LAK ΔSCF on r²SCAN geometries gives an O atom (neighbours Ga at 1.85 Å (which has 4 O), Ga at 1.95 Å (5 O), Zn at 2.10 Å (4 O), In at 2.24 Å (5 O); 2.92 Å from the defect) at an O vacancy (charge +2; the missing O was bonded to 2 In and 1 Ga; nearest metals In at 2.6 Å, In at 2.6 Å, Zn at 2.8 Å, In at 2.9 Å and Ga at 3.1 Å) in amorphous phase of InGaZnO4 (270 K/ps quench) (remark: not checked against measurements; a learned potential made the glass; without the cell's charged background, about 0.2 eV higher per unit of positive charge) a core-level O 1s binding-energy shift (relative to its element's mean in the defect-free film) of 1.42 eV.